Calculated properties

When Al₂SSe₂ [C2/m] is calculated with PET-MAD-S 1.6 (machine-learned potential), the minimum optical phonon frequency ω_min at the Γ point (imaginary modes negative) is -29.08 cm^-1.
When spinel ZnGa2O4 [Fd-3m] (-0.5% uniaxial strain along [111]) is calculated with LC-ωPBE, the computed min. direct gap is 10.11 eV.
When ordered Sc₀.₇₅In₀.₂₅N [Pm-3m] is calculated with r²SCAN, the computed min. direct gap is 1.117 eV.
When ordered Rb₀.₅Na₀.₅Br [R-3m] is calculated with r²SCAN, the CBM effective mass is 0.36 m_e.